Crystal  Symmetry  System  Theory  Remark  max. displacement of host atoms [Å]
La2RhSi3  P6/mmm  neutral N interstitial, 24-atom cell  r²SCAN  -  0.329
La2Rh3Zn  R-3m  neutral H interstitial, 24-atom cell  r²SCAN  -  0.131
tugtupite (Na₄BeAlSi₄O₁₂Cl)  -  neutral silicon interstitial, calculated in a cell of 46 atoms  r²SCAN  -  1.633
ordered In₀.₈₇₅Ga₀.₁₂₅Se₀.₅S₀.₅  P1  neutral selenium interstitial, calculated in a cell of 32 atoms  rVV10  -  1.555
Y₈CP₃S₄  R-3m  neutral yttrium interstitial, calculated in a cell of 32 atoms  r²SCAN  -  0.896
Rb2P3  Fmmm  neutral H interstitial, 30-atom cell  r²SCAN  -  0.247
HfCrAlC  P-6m2  neutral aluminum interstitial, calculated in a cell of 32 atoms  r²SCAN  -  0.879
NbWMo₂C₂  P2₁  neutral hydrogen in an interstitial position, calculated in a cell of 24 atoms  r²SCAN  -  0.053
Ti₂RuAl₃  P6₃/mmc  neutral hydrogen in an interstitial position, calculated in a cell of 36 atoms  r²SCAN  -  0.113
BeCdHgTe₃  Cm  neutral hydrogen in an interstitial position, calculated in a cell of 36 atoms  r²SCAN  -  0.472
CaPt₄Au₈  C2/m  neutral gold interstitial, calculated in a cell of 26 atoms  r²SCAN  doubtful: the result may have an error that comes from the set-up or the analysis  2.101
NaSrLaF₆  P3  neutral hydrogen in an interstitial position, calculated in a cell of 27 atoms  GGA-PBEsol  -  0.318
Hf₁₀PtSb₅  C2  neutral hydrogen in an interstitial position, calculated in a cell of 32 atoms  r²SCAN  -  0.056
Sc₆Se₅S  C2/m  neutral sulfur interstitial, calculated in a cell of 36 atoms  r²SCAN  -  0.571
Fe₉PtPdNi  Amm2  neutral nitrogen in an interstitial position, calculated in a cell of 24 atoms  GGA-PBEsol  -  0.081
Ca₂AuGa  Fm-3m  neutral gallium interstitial, calculated in a cell of 32 atoms  r²SCAN  -  1.294